compound & space group & functional & rigidity modulus [GPa] & Young's modulus of elasticity [GPa] & experiment \\
\hline
orthorhombic copper(II) chromate & Cmcm, No. 63 & r²SCAN+U & 40 & 104 & - \\
hexagonal ScCrC$_2$ & P6$_3$/mmc, No. 194 & r²SCAN+rVV10 & 143 & 345 & - \\
monoclinic Ir$_2$AsO$_6$ & C2/m, No. 12 & r²SCAN+rVV10 & 128 & 315 & - \\
trigonal Cd$_5$TeSe$_4$ & P3m1, No. 156 & r²SCAN+rVV10 & 14 & 38 & - \\
Ba2MgSn6 & P-3m1 & DFT-r2SCAN & 19 & 49 & - \\
tetragonal SrMn$_4$O$_8$ & I4/m, No. 87 & DFT-r2SCAN & 52 & 142 & - \\
orthorhombic Ag$_6$InSb & Pmm2, No. 25 & DFT-PBEsol & 29 & 80 & - \\
Lu2GeO5 & C2/c & r²SCAN+rVV10 & 57 & 138 & - \\
Ti5TaC5 & C2/m & DFT-PBEsol & 171 & 416 & - \\
tetragonal ScMo$_2$Al$_4$ & I4/mmm, No. 139 & DFT-r2SCAN & 95 & 233 & - \\
double perovskite Sr$_2$CuIrO$_6$ & - & r²SCAN+U & 54 & 144 & - \\
orthorhombic Ni$_4$B$_3$ & - & DFT-PBEsol & 119 & 312 & - \\
rhombohedral GeAsTe$_3$ & R$\bar{3}$, No. 148 & r²SCAN+rVV10 & 16 & 41 & - \\
Ba3HgIn & Cmcm & r²SCAN+rVV10 & 11 & 27 & - \\
hexagonal Sc$_2$AlHf$_2$N$_3$ & P6$_3$/mmc, No. 194 & DFT-r2SCAN & 137 & 329 & - \\
hexagonal Nb$_3$SbTe$_3$ & P6$_3$/m, No. 176 & r²SCAN+rVV10 & 41 & 104 & - \\
LaP7 & P21/c & r²SCAN+rVV10 & 43 & 105 & - \\
MgZnTi2O6 & R3 & DFT-r2SCAN & 81 & 211 & - \\
hcp zinc & P6$_3$/mmc, No. 194 & r²SCAN+rVV10 & 49 & 123 & shear modulus 39.4 GPa (hcp, polycrystal), Young's modulus 96.5 GPa (hcp) \\
Tm2Si9B36C & Cm & DFT-r2SCAN & 149 & 348 & - \\
orthorhombic Ba$_4$Lu$_6$O$_{13}$ & Iba2, No. 45 & DFT-r2SCAN & 56 & 144 & - \\
MgIrIn4 & I4/mcm & DFT-r2SCAN & 26 & 71 & - \\
Cd3Pt(H2PO3)8·4H2O & P1 & r²SCAN+rVV10 & 17 & 43 & - \\
monoclinic Zr$_2$TiSnO$_8$ & P2, No. 3 & DFT-r2SCAN & 75 & 199 & - \\
tetragonal Sr$_5$Cu$_2$O$_8$ & I4/mmm, No. 139 & r²SCAN+U & 48 & 125 & - \\
orthorhombic carbon monoxide & Pnma, No. 62 & r²SCAN+rVV10 & 2 & 5 & - \\
Al4C2SeS & Pc & DFT-r2SCAN & 70 & 174 & - \\
monoclinic MnBO$_3$ & C2/c, No. 15 & DFT-r2SCAN & 80 & 206 & - \\
MnPt2Se6 & C2/m & r²SCAN+rVV10 & 20 & 52 & - \\
monoclinic Cu$_2$CdSnTe$_2$S$_2$ & C2, No. 5 & r²SCAN+rVV10 & 22 & 60 & - \\
orthorhombic Nb$_2$BN & Cmcm, No. 63 & DFT-r2SCAN & 187 & 465 & - \\
trigonal Hf$_{15}$Ti$_{16}$FeAl$_{16}$ & P$\bar{3}$m1, No. 164 & DFT-r2SCAN & 76 & 185 & - \\